* Zr₄C₃N (No. 166): DFT-r2SCAN computed band gap 0.00 eV